r2SCAN predicts that CuAl7Ru8O32 [P-1, triclinic] has a bulk modulus of 230 GPa.
r2SCAN+rVV10 gives CuMg24Zn7Te32 [P-42m, tetragonal] a bulk modulus of 41 GPa.
r2SCAN gives Lu2SI2 [R-3m, rhombohedral] a bulk modulus of 22 GPa.
r2SCAN gives Ta2W [I4/mmm] a bulk modulus of 234 GPa.